First-principles data

Task: estimate the r²SCAN+SOC result for Li3GaSiO5 (space group Pna21, #33).
Answer: magnitude of the valence-band spin splitting 0.00 meV and magnitude of the conduction-band spin splitting 0.00 meV

Task: estimate the DFT (r2SCAN) result for CaIn2Si2O8 (space group P21/c, #14).
Answer: average QTAIM atomic volume of Ca 12.1 Å3, average QTAIM atomic volume of In 13.8 Å3, average QTAIM atomic volume of Si 2.9 Å3 and average QTAIM atomic volume of O 17.5 Å3

Q: What does DFT (r2SCAN) give for Sc2TiZn (space group P4/mmm, #123)?
A: The unscreened Drude plasma frequency ħω_p is 2.57 eV, the smallest principal Drude plasma energy ħω_p is 1.69 eV, the lowest plasmon energy is 13.87 eV, the −ε′/ε″ (633 nm) is 0.05, the opaque-surface solar absorptance α_sol is 44 % and the light transmittance τ_v of a 10 nm layer is 30 %.

Task: estimate the DFT (r2SCAN) result for BaCa2Cu2Ge2 (space group R-3m, #166).
Answer: Cu–Ge nearest-neighbor distance 2.60 Å, Ca–Ge nearest-neighbor distance 2.92 Å and Ba–Cu nearest-neighbor distance 3.52 Å